clean Ir(111), C atom (bonded to 3 H and Pt; C-Pt 2.03 Å; one of 2 alike) of intact adsorbed Pt(MeCp)Me3, at a coverage of 0.98/nm² by RPBE ΔSCF on r2SCAN+rVV10 geometries (remark: its lab check passed, but had no case like this; a charge-transfer final state, so the main line may lie higher) -> C 1s core-level binding energy relative to EF (calibrated against one experimental peak) 284.36 eV
pristine TiN (100) facet, C atom (in C3H9Si; bonded to 3 H and Si; one of 3 alike) of the adsorbed product of the step SiMe3Cl → SiMe3* + Cl*, at a coverage of 0.86/nm² by r2SCAN ΔSCF on r2SCAN+rVV10 geometries (remark: its lab check passed, but had no case like this; the product may have lower forms) -> C 1s core-level binding energy relative to EF (calibrated against one experimental peak) 285.22 eV
adsorbate-free Si(100) with buckled Si-Si dimers in a p(2×2) arrangement, C atom (bonded to 2 H, C and S) of intact adsorbed BuSH, at a coverage of 0.85/nm² by r2SCAN ΔSCF on r2SCAN+rVV10 geometries (remark: its lab check passed, but had no case like this; less sure, as electrons probably drifted into a level that the hole pulls down) -> carbon 1s ionisation energy referred to the adsorbate-free surface's vacuum level after calibration against a single measured line 290.59 eV
OH-terminated m-HfO2(-111) (terminal OH: 2.3 nm⁻², bridging OH: 2.3 nm⁻²), C atom (bonded to O and W, and to O of the surface) of intact adsorbed W(CO)6, at a coverage of 0.76/nm² by HSE06 ΔSCF on r2SCAN+rVV10 geometries (remark: its lab check passed, but had no case like this; a bond of the surface opens; less sure, as electrons probably drifted into a level that the hole pulls down) -> carbon 1s ionisation energy referred to the adsorbate-free surface's vacuum level after calibration against a single measured line 292.56 eV